a-SiO2 (4.1 OH/nm²), band of the antisymmetric C-H stretch of CH2 bonded to two C (one mode per cell) at the reacting site before the step O-H* + O-Ru(EtCp)* → (O)2Ru* + EtCpH (earlier: Ru(EtCp)(dmpd) binds at O-H and loses dmpd as Hdmpd; dmpd = 2,4-dimethylpentadienyl), 1.5 nm² per periodic cell by rev-vdW-DF2 (remark: not checked against measurements; one small patch, and a learned potential made the glass) => infrared intensity I⊥ (per cell, field perpendicular to the surface plane) 0.8 km/mol